{"formula": "Co-substituted Σ5 (210)[001] STGB (Al site) of CsCl-type RuAl", "case": "0.84 at/nm² of solute", "xc": "r2SCAN meta-GGA", "remark": "not checked against measurements", "most-stable-site segregation energy, bulk RuAl same-site reference, negative when bound [eV]": -0.08}